DFT results

## Mg-Hf-Ir compound MgHf2Ir3 [P4/mmm, #123], (101) surface plane, 6.0 Å thick film
MS0 results
density of states within about 0.2 eV of the Fermi level: 0.601 states/eV per atom

## Ga3P2As [P6_3mc, #186], mercury-for-gallium substitution (next to 1 As and 3 P), substituted fraction x = 1/24
MACE-MPA-0 (machine-learned potential) results
substitution energy: 1.3 eV